DFT results

Formula  Symmetry  System  Functional  Remark  Result
MgMn4O8 (magnesium manganese oxide)  R-3m, no. 166  antiferromagnetic order between adjacent (11-20) planes  DFT-PBEsol  doubtful  density of states within about 0.4 eV of the Fermi level 0.397 states/eV per atom; spin polarisation near the Fermi level 37.59 %
W4S7Te  Cm, no. 8  uniaxially strained by +0.8% along [100]  PBE+D3(BJ)  -  electron effective mass 0.54 electron masses
Bi2O2Se  I4/mmm  +3% uniaxial strain along [001]  GW (G₀W₀@PBE)  -  computed band gap 1.18 eV
TaNbC2 (tantalum niobium carbide)  P-6, no. 174  under biaxial strain of +2.4% in the (0001) plane  PET-MAD-S 1.6 (machine-learned potential)  -  energy relative to the unstrained cell 23.62 meV/atom; mean in-plane stress, positive in tension 12.61 GPa